Q: What does MACE-MPA-0+D3(BJ) (machine-learned potential) give for a neutral carbon vacancy defect (Va_C) (3-fold site) in TlVC₂ (R3m) (28-atom host supercell, chemical potentials taken from the elemental phases) (remark: doubtful: it relaxed to a cell whose proportions differ from the given one's by over 8%)?
A: The energy of formation is 0.77 eV.

Q: What does PBE give for Fe6Co4NiPt (C2/m)?
A: The density of states within about 0.4 eV of the Fermi energy is 0.948 states/eV per atom, the DOS spin polarization near E_F is -66.29 % and the maximum site-projected spin moment is 2.855 μ_B.

Task: estimate the PBE result for substitutional nitrogen on the oxygen site (NO) (site 4 of 4) in GeC₃O₈ (C2) (doped with 6.25% nitrogen).
Answer: net magnetic moment of the simulation cell (spin only) 1 μ_B and maximum site-projected spin moment 0.517 μ_B

Task: estimate the PBE result for CaGa₂GeTe(112̄0) (P6₃mc) (4.2 Å thick film).
Answer: surface energy 0.49 J/m^2

Q: What does LDA give for a sheet of C (Fmmm) (3 layers thick) (remark: doubtful: the reference from which the result counts may be unsound)?
A: The energy of cleavage is 0.14 J/m^2.

Q: What does HSE06@PBE give for Nb₂O₅(010) (Pmmn) (19.3 Å thick film)?
A: The calculated energy gap is 3.03 eV.
When bulk Nb2O5 (amorphous) is measured, the band gap is 3.4 eV.

Q: What does PBEsol give for Ti8CN3 (C222)?
A: The density of states within about 0.4 eV of the Fermi energy is 0.503 states/eV per atom.

Q: What does PBE+D3(BJ) give for a sheet of GeSSe (P3m1) (2 layers thick)?
A: The energy of cleavage is 0.39 J/m^2.

Task: estimate the optB88-vdW result for a sheet of SnO (Pmn21) (2 layers).
Answer: energy of cleavage 0.40 J/m^2

Q: What does PBE give for substitutional silver on the germanium site (AgGe) in HfGeO₄ (Cmmm) (1-in-4 replacement) (remark: doubtful)?
A: The net magnetic moment of the simulation cell (spin only) is 1.031 μ_B.

Q: What does PBE give for Cd₅S₂Se₂Te (I4̄m2)?
A: The electron band mass is 0.08 mₑ.

Q: What does SevenNet-0 (machine-learned potential) give for Si₃Ge(010) (Imm2) (H-terminated 19.3 Å slab)?
A: The surface energy γ relative to the bulk crystal and gas-phase H₂ is 0.009 J/m^2.